{"compound": "Sr₃LaBi₂", "space_group": "No. 71", "method": "vdW-DF", "remark": "doubtful: it includes the strain energy of another functional's geometry", "enthalpy of mixing ΔH_mix from the I4/mmm end members Sr₂Bi and La₂Bi [meV/atom]": 40.31}